Pd7Au in Fm-3m, No. 225 was studied in r2SCAN meta-GGA, where its largest atomic moment equals 0.37 μB, its magnetisation equals 0.21 T, its size of the spin polarisation at Fermi level equals 49 % and its lead of parallel spins over the best other order equals 6 meV per magnetic atom.
Within the study of doping limits (r2SCAN, against HSE06's band edges), Ba4AgAuO6 in Cmcm is found to have a n-type doping limit below the conduction-band bottom of 0.93 eV and a p-type doping limit above the valence-band top of -0.26 eV.
Within r2SCAN meta-GGA, YSc2Si4 in Cmcm, No. 63 is found to have a volume of 18.4 Å³ per atom.
Within r2SCAN meta-GGA, the (1-21) surface of Pt2Cu13 in P-1 is found to have a work function of 4.93 eV.
Within r2SCAN meta-GGA, Hf2Ta2Al3 in P6/mmm (remark: +2.45 eV and +2.24 eV on other faces) is found to have an adsorption energy of H less that of S by r2SCAN of 1.66 eV.
The (001) surface plane of MgAu2O4 in I41/amd, No. 141 was studied in r2SCAN+U+rVV10, where its ionization potential equals 6.40 eV.
Within HSE06 hybrid DFT, KAg2SbS4 in I-42m, No. 121 is found to have a calculated least direct gap of 2.07 eV.
RbAgBi2O4 in C2/m was studied in r2SCAN meta-GGA, where its distance from the electrons' edge to the other spin's equals 0.00 eV, its electrons' distance to the next band at their edge equals 1.18 eV, its holes' least distance to the next band, among the states near their edge equals 0.56 eV, its hole mass in the lightest direction equals 0.88 mₑ, its hole mass in the heaviest direction equals 4.29 mₑ and its distance from the holes' edge to the other spin's equals 0.00 eV.
Within r2SCAN meta-GGA, Y27GaB53 in P-6m2, No. 187 is found to have a net moment of 0.00 μB per atom.
Within r2SCAN meta-GGA, an interstitial fluorine atom in Ti2V3C4 in C2/m, No. 12 is found to have a binding energy of one added F atom of 3.44 eV, a volume that one added F atom takes up of 5.2 Å³ and a change of the cell's net moment with one F atom added of 0.00 μB.
Within HSE06 hybrid DFT, K2RuO4 in Pnma is found to have a calculated least direct gap of 2.66 eV.
delafossite CuFeO2 in R-3m was studied in r2SCANh, where its energy of formation equals -1.33 eV per atom. Measurements on CuFeO2 (R-3m) find a formation enthalpy of -127.3 kcal/mol (single crystal, 298 K).
Ag2GaSe3 in Cc, No. 9 was studied in r2SCAN+rVV10, where its net moment equals 0.00 μB per atom.
Within r2SCAN meta-GGA, Sc3Co2In4 in P-6, No. 174 (remark: the magnetic order is undecided) is found to have a net moment of 0.07 μB per atom.
In3Te2Se2 in R-3m was studied in r2SCAN+rVV10, where its bulk modulus equals 35 GPa.
Within the study of adsorption in HSE06 (starting from r2SCAN's structures), the (110) surface plane of MgCd2ZnTe4 in I-4, No. 82 is found to have an adsorption energy of CO by HSE06 of -0.38 eV.